indium gallium nitride (InGa3N4) (Cm, no. 8)
functional: r2SCAN
average linear thermal expansion coefficient at 1300 K: 6.1 ×10⁻⁶ K⁻¹

calcium niobium molybdenum oxide (Ca2NbMoO6) (P2_1/c, no. 14), at 300 K
functional: r2SCAN+U
Λ_median of heat-carrying phonons: 38 nm
median vg of heat-carrying phonons: 3.7 km s⁻¹
median lifetime of heat-carrying phonons: 8.1 ps

lanthanum tungsten oxide (La2WO6) (P2_12_12_1, no. 19)
functional: r2SCAN
average vibrational frequency of the lanthanum atoms: 133 cm-1
average vibrational frequency of the tungsten atoms: 188 cm-1
average vibrational frequency of the oxygen atoms: 414 cm-1

blödite-type Na2Cd(SO4)2·4H2O
functional: r2SCAN
upper limit of the phonon spectrum: 3515 cm-1
maximum ωLO(Γ): 3515 cm-1
average phonon wavenumber: 839 cm-1
Debye temperature from the mean phonon frequency: 1610 K
width of the widest forbidden frequency range between phonon bands: 1637 cm-1
ZPVE: 156.1 meV atom⁻¹

cesium palladium selenide (Cs2Pd3Se4) (Fmmm, no. 69)
functional: r2SCAN and r2SCAN+rVV10
highest infrared-active longitudinal optical mode frequency: 249 cm-1

Sr3Sc(BO3)3 (R-3, no. 148), at 600 K
functional: r2SCAN
phonon frequency at 50% of cumulative κ_lat (grain size 100 nm): 61 cm-1
phonon frequency at 90% of cumulative κ_lat (grain size 100 nm): 311 cm-1

silver manganese indium telluride (AgMnInTe3) (Cm, no. 8)
functional: r2SCAN+rVV10 and PBEsol+U
remark: signs depend on the cell's orientation
d31 coefficient: 2.1 pC/N
d32 coefficient: -2.2 pC/N
d33 coefficient: 0.4 pC/N
d35 coefficient: -0.5 pC/N

Cu2GeO3 (Imm2, no. 44), holes
functional: r2SCAN + spin-orbit coupling
remark: The undoped crystal's own electrons and holes change the coefficient by 10 μV/K or more up to 10²⁰ per cm³ at 300 K, up to 10²¹ at 600 K and up to 10²¹ at 900 K, and the second set's often at heavier doping and lower temperature too. Those values, of which some even have their sign reversed, hang on the gap, and on giving electrons and holes the same relaxation time. r2SCAN can close a real gap. HSE06 gives these bands a gap of 1.30 eV
thermopower at 600 K for a doping level of 1e+18 cm⁻³: -81 μV/K
thermopower at 600 K for a doping level of 1e+19 cm⁻³: -78 μV/K
thermopower at 600 K for a doping level of 1e+20 cm⁻³: -28 μV/K
thermopower at 600 K for a doping level of 1e+21 cm⁻³: 142 μV/K

HfZrSeS5 (Pm, no. 6)
functional: HSE06 + spin-orbit coupling
equilibrium electron-hole pair density of the undoped crystal at 900 K: 3.4e+15 cm⁻³

PrTeCl (P4/nmm, no. 129)
functional: r2SCAN+rVV10
volume per atom: 27.6 Å³ per atom

HfFeRuSn intermetallic (F-43m, no. 216)
functional: r2SCAN
average vibrational frequency of the hafnium atoms: 137 cm-1
average vibrational frequency of the iron atoms: 207 cm-1
average vibrational frequency of the ruthenium atoms: 185 cm-1
average vibrational frequency of the tin atoms: 162 cm-1

AgFe(SeO4)2 (C2/m, no. 12)
functional: r2SCAN+U and HSE06
electronic contribution to the dielectric constant: 3.46
vibrational part of the static dielectric constant: 6.90
refraction index: 1.86
birefringence Δn: 0.063
sub-gap reflectivity R: 0.091
optical polarizability: 17.7 Å³ per formula unit